Calculated properties

1. Si2As2O7 in P-3: r2SCAN+rVV10 calculated energy band gap 4.5 eV
2. Fe1 Mn2 N1 Ti3 in F-43m, no. 216: r2SCAN average volume per atom 12 A^3/atom
3. CmB2 in P6/mmm, no. 191: r2SCAN E_f -0.4 eV atom⁻¹
4. orthorhombic MgSnN2: AFQMC on cohesion (with the RPA's size correction) AFQMC atomization energy per atom 4.20 eV atom⁻¹, correlation fraction of the cohesive energy (E_coh^corr/E_coh) 50 %
5. defect chalcopyrite ZnGa2Se4: r2SCAN+rVV10 average volume per atom 24 A^3/atom
6. B1 Co6 in P63/mmc, no. 194: r2SCAN E_f 0.0 eV atom⁻¹
7. P2 Sc1 W1 in P21/c, no. 14: r2SCAN+rVV10 E_f -1.0 eV atom⁻¹
8. Ga2 Ir1 O5 in P21/c, no. 14: r2SCAN (remark: the magnetic order is undecided) largest site-resolved magnetic moment 0.14 μB, volume magnetization μ0M 0.04 T, absolute spin polarisation at the Fermi level 3 %, ferromagnetic stabilization energy relative to the lowest competing magnetic order 0.0 meV per magnetic atom
9. TlInSiF6 in Cmme: HSE06 calculated energy band gap 3.0 eV
10. Ag1 In1 Se4 Zn2 in Pc, no. 7: AMSET (on r2SCAN's bands) electron mobility (μe) of the cell's absorber 607.7 cm2/V·s, hole mobility in the cell 30.8 cm2/V·s
11. Al4 Mn1 O8 in P21/c, no. 14: HSE06 total magnetic moment per atom 0.0 μB/atom
12. F1 Mg2 Se4 V1 in P63/mmc, no. 194: r2SCAN+rVV10 total magnetic moment per atom 0.0 μB/atom